Computed values

| formula | theory | remark | length of the breaking N-H bond in the transition state [Å] | H-Cl separation at the saddle point for the nascent bond [Å] | imaginary frequency of the transition state (magnitude, rigid slab) [cm-1] | total net Bader charge of the adsorbed species in the TS geometry [e] | ΔZPE‡ (forward) [eV] |
|---|---|---|---|---|---|---|---|
| reaction NH₃* + Cl* → NH₂* + HCl* on the Mo(321) surface | rev-vdW-DF2 | the barrier may be too low, as DFT didn't follow the whole path | 2.26 | 1.32 | 328 | -0.56 | -0.15 |